DFT results

## La substituted at the Ru position in non-crystalline Ru₃₇Ta₃₇N₂₆, mean across local environments, one per site
PBEsol on r²SCAN geometries results
remark: not checked against measurements; a learned potential made the glass; some hops differ from the host atom's; only 1 site gave a value; sites were chosen for an easy hop of the host's atom
binding energy to a neighboring Ru vacancy (positive = attractive): 0.68 eV

## neutral Si–Ge bond hydrolysis in Si(GeH₃)(OH)₂–GeH₃ (SiGe cluster model) in water, in neat water with 6 additional explicit waters, associative route
ωB97M-V/SMD//B3LYP-D4 results
remark: this method missed its lab check; ωB97M-V's barriers for Ge and SiGe are far above those from measured etch rates
gas-phase electronic component of the free-energy barrier at 25 °C: 14.1 kJ/mol
continuum solvation contribution to ΔG‡ at 25 °C: -7.9 kJ/mol
ΔZPE‡ at 25 °C: 10.1 kJ/mol
thermal enthalpy term in the activation free energy at 25 °C: -6.7 kJ/mol
contribution of the entropy of activation to ΔG‡ at 25 °C (−TΔS‡): 64.2 kJ/mol

## clean platinum (111) surface, ordered monolayer of the carboxylic acid C7H6O2 (R-COOH → RCOO* + ½ H2, R = phenyl), 4.28 molecules per square nanometre, with 2 in the computational cell
rev-vdW-DF2 results
remark: not checked against measurements
monolayer formation energy per molecule from the uncoated substrate and the vapor (negative values favorable): -0.59 eV
reaction energy per unit area relative to the uncoated surface and gas-phase molecules (negative = favorable): -2.5 eV/nm²
WF of the uncoated surface: 5.99 eV

## Rh(MeCp)(chd) adsorbed on Rh(111) precovered with 7.6 O per nm², 1.57 nm² cell, chd: 1,3-cyclohexadiene
optB88-vdW//rev-vdW-DF2 results
remark: the same calculation in rev-vdW-DF2 missed its lab check on clean surfaces; includes a transfer of charge that depends on the cell, and is probably overstated; the layer has a lower arrangement that the search missed; the search may have missed a lower arrangement of the layer
ΔE_ads (negative for stable adsorption): -1.42 eV

## short-circuited TiC(111)/Pca2_1-HfO₂(001)/TiC(111) heterostructure with each electrode terminated by its Ti plane, 8-cation-layer film, NaCl-type TiC coherently strained to it, single domain, atomically abrupt interfaces, cubic fluorite as the polarization reference
TASK on r²SCAN+rVV10 geometries results
remark: not checked against measurements; the film became distorted at an interface
internal electric field along the film normal (positive along the polarization): -3.8 MV/cm

## cubic W (Pm-3n), chlorine hopping between interstitial positions
PBEsol on rescaled r²SCAN geometries results
remark: not checked against measurements
activation barrier for 3D migration neglecting zero-point vibrational energy: 1.09 eV
ZPE-corrected 3D migration barrier (ZPE from r2SCAN): 1.06 eV

## N_O with an additional F near the a-SiO₂/a-InGaZnO₄ interface, model 2, a-InGaZnO₄ side of interface 1, d = 3.5 Å
HISS results
remark: one site in one model; the glass itself may hold the carrier; includes a wider rearrangement of the stack; an unsure charge correction; its depth differs with its charge; the same calculation in HSE06 missed its lab check
E(+4/-2) − E_V, with E_V of amorphous InGaZnO₄: 2.80 eV

## beta-Ga2O3 (C2/m), C on O's site next to Fe on Ga's site, in its lowest form at each charge
r2SCAN results
remark: not checked against measurements
trace of the relaxation volume tensor for q = -1, E_F at the VBM: 7.1 Å³
V_rel (q = -1, E_F = CBM): -0.2 Å³

## hexagonal ZnO (P63mc) in which V substitutes for 1.39% of the Zn (dopant concentration 5.9×10²⁰ cm⁻³), periodic dopants in charge state q = 0, undoped lattice parameters from r2SCAN, w/o SOC
TASK on r²SCAN geometries results
remark: not checked against measurements
host-core-aligned shift of the valence band maximum (VBM) with doping: -0.025 eV
band-unfolding weight of the VBM state: 95 %
V contribution to the valence band maximum: 0.1 %
E_v(minority spin) − E_v(majority spin): 0.002 eV
dopant-induced CB edge shift (host-core reference): -0.014 eV
unfolded weight at the conduction band edge E_c: 100 %

## cubic ordered Mg₀.₁₂₅Zn₀.₈₇₅Se (F-43m), arsenic replacing selenium, ordered alloy, 16e site, CN = 4 (Zn), mean bond 2.47 Å
r²SCAN with HSE06 band edges results
remark: this method missed its lab check
highest thermodynamically stable charge state: 1 e
lowest charge state that is stable: -1 e

## zircon-type ZrSiO₄, complex of a hydrogen interstitial and the oxygen vacancy, charge -2, spin 1/2, about C1 symmetry, nucleus: O with 1 Si at 1.72 Å and 2 Zr at 2.11 to 2.23 Å, 3.81 Å from the atom with the most spin
r²SCAN on HSE06 geometries results
remark: the sign means little, as η is near 1
¹⁷O quadrupole coupling constant: -2.57 MHz

## F at a subsurface interstitial site of Si-terminated ZrSi₂(021), axes c < a < b, the most weakly bound atom of an adsorbed layer of 9.8 F atoms/nm² (6 per cell), with the others left on the surface, most stable site up to 2.58 Å deep
rev-vdW-DF2 results
remark: metastable, as a structure with a displaced host atom lies lower
maximal host-lattice displacement u_max produced jointly by all F atoms in the cell: 0.82 angstrom
total strain energy of the substrate in the simulation cell, arising from all its F atoms: 3.87 eV

## amorphous In-Ga-Zn oxide (In:Ga:Zn = 10:1:1), O atom (bonded to 3 In; 3.63 Å from the defect) at interstitial H (charge -1; as a hydroxyl; nearest metals In at 2.4 Å, In at 2.5 Å, In at 2.7 Å, In at 2.9 Å and Ga at 3.2 Å)
r2SCAN results
remark: not checked against measurements; a learned potential made the glass; it may ionize in a larger cell; metals trap two of the electrons, and in HSE06 such forms are almost never as stable as charge +1; includes a lasting rearrangement of the glass; without the cell's charged background, about 0.2 eV higher per unit of positive charge; with the core hole its sign may differ
O 1s XPS binding energy shift (initial-state approximation) referenced to the mean of all O sites in the defect-free film: -0.50 eV
change in the atom's initial-state O 1s binding energy on introducing the defect: 0.01 eV

## orthorhombic HfO₂ (Pca2₁), lutetium replacing hafnium, charge +1, spin 1, about C1 symmetry, nucleus: Hf with 7 O at 2.02 to 2.18 Å, 3.13 Å from the atom with the most spin
HSE06 results
remark: a lower, rearranged state exists; the electron may be partly the host's own; the isotropic part lacks core polarization
isotropic component of the ¹⁷⁷Hf hyperfine tensor: -14.3 MHz
¹⁷⁷Hf anisotropic hyperfine parameter b (A∥ = a + 2b): 0.38 MHz

## cubic ordered AlSb₀.₇₅As₀.₂₅ (P-43m), boron interstitial, ordered structure, atoms exchanged with the bulk elements
HSE06 results
remark: a lower state may be missing; not checked against measurements
ΔH_f (E_F = E_VBM + E_g/2): 3.51 eV
ground-state defect charge for E_F − E_V = E_g/2: 1 e
E_form at the VBM (q = +1): 2.80 eV
E_form at the VBM (q = 0): 3.80 eV
E_form at the VBM (q = -1): 4.81 eV

## a free-standing (100) film of 6 cation layers cut from non-polar orthorhombic (Pbcn) ZrO2, indexed on a 5.0 × 5.6 × 5.2 Å cell, in-plane lattice relaxed, with areas as cut, bare
one-shot HSE06 on r²SCAN+rVV10 orbitals and geometries results
remark: not checked against measurements; the Pbcn crystal isn't quite a minimum; the film left that phase as it relaxed, and what it became depends on the search
slab energy in excess of the bulk crystal divided by the total area of both surfaces: 1.178 J/m2
energy difference E − E_m (m: bulk monoclinic P21/c phase): 465.2 meV per cation

## Ir(acac)(CO)₂* → Ir(acac)(CO)* + CO* on Ir(111)/NH (5.6 NH per nm²), 1.61 nm² cell, acac: acetylacetonate
optB88-vdW//rev-vdW-DF2 results
remark: the same calculation in rev-vdW-DF2 missed its lab check on clean surfaces' barriers; the layer has a lower arrangement that the search missed; the search may have missed a lower arrangement of the layer
forward activation barrier from the adsorbed reactant: 0.74 eV
energy of the activated complex relative to the reactant in the gas phase: -1.72 eV
transition-state destabilisation relative to the clean surface, both energies referenced to the gas (positive = less stable): 0.83 eV

## bare MgO(100), surface Mg atom (bonded to 5 O, and to O of the adsorbate; 0.1 Å above the adsorbate-free surface's top heavy atom) beside intact adsorbed iPrOH, coverage 0.71 per nm²
HSE06 ΔSCF on r²SCAN+rVV10 geometries results
remark: its calibration, in a metal, may not carry over
E_B(Mg 2p3/2) (adsorbate-free surface E_vac = 0, calibrated to one experimental line): 53.73 eV

## a-InGaZnO (In:Ga:Zn = 2:3:1), In atom (neighbours O at 2.07, 2.09, 2.14, 2.15 and 2.46 Å; nearest metal In at 3.27 Å; 4.1 Å from the defect) at an O vacancy with one H 3.0 Å away (charge 0; as H on metal; the missing O was bonded to 2 Ga and 1 Zn; the metals nearest to the vacant site are Zn at 2.1 Å, In at 2.1 Å, In at 2.5 Å, Ga at 3.2 Å and Ga at 3.6 Å)
r2SCAN results
remark: a learned potential made the glass; this form is never the stable one in HSE06
s-channel spin population in the atom's projector augmented-wave sphere: 0.003 electrons
p spin population ρ_p inside the atom's PAW sphere: 0.000 electrons
d-orbital spin population in the atom's PAW sphere: 0.000 electrons

## hexagonal TaSi₂ (P6₂22), C at a vacancy trap on the Si sublattice, 5 Si and 5 Ta around the carbon atom
r2SCAN results
energy quantum of the softest of the three localised carbon vibrations with the host held fixed: 17 meV
second-lowest of the three local vibrational mode energies of C (host atoms fixed): 24 meV
highest vibrational mode energy ħω of C (host atoms fixed): 39 meV

## amorphous InGaZnO4 (cooled at 3 K/ps), O atom (neighbours Ga at 1.83 Å (which has 4 O), Zn at 2.11 Å (5 O), In at 2.24 Å (6 O), In at 2.33 Å (6 O)), defect-free, quenched sample 6, 1 eV broadening, energy scale calibrated to ZnO's measured peak
LAK with a full core hole on r²SCAN geometries results
remark: such values missed their lab check; a learned potential made the glass
O K-edge absorption onset at a cross section of 0.25 Mb: 532.37 eV
centroid energy of the O K-edge absorption spectrum between 528 and 548 eV: 538.15 eV
energy of the 1st of 3 peaks in the oxygen K-edge X-ray absorption spectrum: 534.6 eV
E_peak (O K-edge XAS, 2nd of 3 peaks): 537.5 eV
O K-edge absorption peak energy (3rd of 3 peaks): 545.4 eV

## GaAs, complex of sulfur replacing arsenic and gallium on the arsenic site, charge 0, spin 1/2, about C1 symmetry, nucleus: As with 4 Ga at 2.45 to 2.51 Å, 3.95 Å from the atom with the most spin
HSE06 results
remark: sensitive to the k-mesh
Voronoi spin population of the atom: 0.060 electrons
net s-electron spin within the atom's projector augmented-wave sphere: 0.003 electrons
p contribution to the site's PAW-sphere spin magnetisation: 0.032 electrons
d-orbital spin population in the atom's PAW sphere: 0.001 electrons

## a-InGaZnO (In:Ga:Zn = 2:1:2), In atom (bonded to 5 O; 3.60 Å from the defect) at an O vacancy holding one H (charge +1; as H on metal; the missing O was bonded to 1 Ga and 3 Zn; nearest metals Zn at 2.0 Å, Zn at 2.2 Å, Ga at 2.3 Å, Zn at 2.7 Å and Zn at 3.3 Å)
r2SCAN results
remark: such values missed their lab check, which had only other elements; a learned potential made the glass
¹¹⁵In nuclear quadrupole coupling constant (C_Q): -232 MHz
quadrupole asymmetry parameter η: 0.73

## AlN, complex of oxygen replacing nitrogen and germanium replacing aluminum, charge +1, spin 1/2, about Cs symmetry, nucleus: Al with 1 O at 1.83 Å and 3 N at 1.86 to 1.89 Å, 3.29 Å from the atom with the most spin, mean of 2 alike
PBEsol on HSE06 geometries results
remark: this charge is never the stable one
aluminum-27 nuclear quadrupole coupling eQV_zz/h: 7.30 MHz
Voronoi spin population of the atom: 0.007 electrons

## β-Si3N4(0001) with 6.0 OH and 6.0 NH per nm², C atom (bonded to 2 H, C and Al; C-C 1.53 Å, C-Al 2.00 Å) of intact adsorbed AlEt3, coverage 0.67 per nm²
r²SCAN ΔSCF on r²SCAN+rVV10 geometries results
remark: its lab check passed, but had no case like this; the surface is metastable, as it has a lower form
E_B(C 1s) (adsorbate-free surface E_vac = 0, calibrated to one experimental line): 288.63 eV

## amorphous In-Ga-Zn oxide (In:Ga:Zn = 3:2:1), O atom (bonded to 2 Ga and 1 Zn; 2.55 Å from the defect) at an O vacancy with one H 2.9 Å away (charge -1; as H on metal; the missing O was bonded to 1 In, 1 Ga and 2 Zn; the metals nearest to the vacant site are Ga at 1.7 Å, In at 1.9 Å, Zn at 2.2 Å, Zn at 2.3 Å and In at 3.6 Å)
r2SCAN results
remark: not checked against measurements; a learned potential made the glass; it may ionize in a larger cell; metals trap two of the electrons, and in HSE06 such forms are almost never as stable as charge +1; without the cell's charged background, about 0.2 eV higher per unit of positive charge; with the core hole its sign may differ
O 1s XPS binding energy shift (initial-state approximation) referenced to the mean of all O sites in the defect-free film: -0.15 eV
change in the atom's initial-state O 1s binding energy on introducing the defect: -0.24 eV

## GaN, complex of sulfur replacing nitrogen and cadmium replacing gallium, charge 0, Cs symmetry, local vibrational mode: the 3rd highest of 3, mainly a stretch of Cd-S, in a phonon gap
r2SCAN results
remark: its lab check passed, but had no case like this
mode frequency (harmonic): 375 cm⁻¹
harmonic frequency with ³⁴S substituted for the defect's ³²S: 367 cm⁻¹

## hexagonal TaN (P-6m2), zinc interstitial
r2SCAN results
remark: not checked against measurements
solution energy of Zn relative to bulk Zn: 9.72 eV

## Si–Si bond cleavage in Si(OH)₃-Si(SiH₃)(GeH₃)₂ (SiGe cluster model) by H2O in aqueous solution, in neat water with 3 additional explicit waters, associative route
PBE0-D3(BJ)/SMD//B3LYP-D4 results
remark: this method missed its lab check; the change with temperature is unreliable
base-10 logarithm of the per-bond Eyring rate (s⁻¹) in neat water at 80 °C: 0.0
base-10 logarithm of the per-bond Eyring rate (s⁻¹) in neat water at 160 °C: 0.6

## alpha-Al₂O₃ (R-3c), complex of the aluminum vacancy and gallium replacing aluminum, charge -2, spin 1/2, about C1 symmetry, nucleus: Ga with 6 O at 1.81 to 2.19 Å, part of the defect, 4.13 Å from the atom with the most spin
DD-PBE0 on HSE06 geometries results
⁶⁹Ga quadrupole coupling constant: -18.3 MHz
Voronoi spin population of the atom: 0.000 electrons

## SiN:H (amorphous, H content 20 at.%, model Si₄₄N₆₂H₂₆), one N2 molecule, at one cell's bottleneck, in a ring of 10 Si and 10 N atoms, centred 1.68 Å from the nearest atom of the undisturbed glass, closest contact N to H 2.06 Å, at the transition state
r²SCAN+rVV10 results
remark: the glass is a bond-switching model; for the intact gas, which may also react with the glass
harmonic vibrational frequency of the guest's highest mode with the glass atoms frozen: 2440 cm⁻¹
harmonic vibrational frequency of the guest's 2nd highest mode with the glass atoms frozen: 310 cm⁻¹
3rd highest harmonic frequency of the guest (host atoms fixed): 250 cm⁻¹
rigid-host harmonic frequency ω of guest mode 4 (in descending order of frequency): 220 cm⁻¹
rigid-host harmonic frequency ω of guest mode 5 (in descending order of frequency): 170 cm⁻¹

## freestanding ZrO₂ membrane with (001) faces and 6 cation layers, derived from the polar oIII polymorph (Pca2_1), 1×2 slab, polar c axis, OH⁻ and H⁺ adsorbed on the positive and negative faces respectively (2 each), 1 Zn-for-Zr substitution and 1 O vacancy, counts per 53 Å² cell, dopants mid-slab
r²SCAN on r²SCAN+rVV10 geometries results
remark: not checked against measurements; the doped film is only metastable; includes a rearrangement of a face; sensitive to the arrangement of H; its sign can depend on which middle layer the dopants took
ΔE_vac(doped) − ΔE_vac(undoped) with ΔE_vac taken as positive minus negative polar face: -1.52 eV